1. Hf2Y2O7 pyrochlore (110) surface: r2SCAN+rVV10 surface energy 1.47 J/m2
2. Nb3TaLi4O12 [R3]: HSE06 (on a learned potential's structures, which DFT didn't relax again where its forces were small, with any size correction from that potential's own relaxations, and in HSE06's lattice) migration barrier for O by vacancies in all three directions, by HSE06 0.97 eV
3. La8Ag7AuO16 [P-1]: r2SCANh volume 19.4 Å³/atom
4. La2MoO5 [P4/m]: r2SCAN+U largest atomic moment 0.83 μB, magnetisation 0.00 T, lead of parallel spins over the best other order -30 meV per magnetic atom
5. gamma-In2Se3: hybrid DFT (HSE06) calculated band gap 1.96 eV [lab value: band gap 2.0 eV (γ, approximate)]
6. AlTa [Cmmm]: DFT (r2SCAN) bulk modulus 167 GPa
7. vacancy-ordered double perovskite PdRb2Br6 (111) surface: r2SCAN+rVV10 surface energy 0.18 J/m2
8. ZnGeO3 [Pnma]: DFT (r2SCAN) depth of the self-trapped hole's level 1.60 eV, hole self-trapping energy 0.45 eV, depth of the level of a hole self-trapped on O 1.60 eV
9. SnHgAg2Te3S [P1]: r2SCAN+rVV10 volume 30.5 Å³/atom
10. PbAu3O6 [C2/m]: DFT (r2SCAN) volume 14.7 Å³/atom
11. Cu5Gd (10-10) surface [P6/mmm]: RPBE (remark: on the GdCu side of (10−10), O next to Gd, H to Cu and Gd) energy of H2O's fragments side by side in RPBE -2.34 eV
12. InZn2Th2 [Cmmm]: DFT (r2SCAN) shear modulus 35 GPa, Young's modulus 92 GPa
13. SrTa11Si24 [C2]: DFT (r2SCAN) shear modulus 130 GPa, Young's modulus 312 GPa
14. InSc2S (10-10) surface [P63/mmc]: DFT (r2SCAN) adsorption energy of whole NH3 in r2SCAN -1.04 eV
15. V3C2 [Cmcm]: DFT (r2SCAN) elongation of the equilibrium shape 1.04, flatness of the equilibrium shape 1.003, share of the equilibrium shape on its main form of face 50 %, mean surface energy of the equilibrium shape 2.67 J/m², formation energy of a 5 nm particle -0.378 eV per atom, sphericity of the equilibrium shape 0.90
16. CoScAsO [P4/nmm]: DFT (r2SCAN) density 5.91 g/cm³, energy above competing phases 125 meV/atom, cohesive energy 5.43 eV/atom, states at Fermi level 0.30 per eV per atom